PBE predicts that Co$_2$NiSi$_6$ (space group Immm) has an average volume per atom of 12.9 Å^3/atom.

PBE gives Cd$_2$HgTe$_3$ (space group C222) (under biaxial strain of +3% in the (001) plane) an average volume per atom of 37.1 Å^3/atom.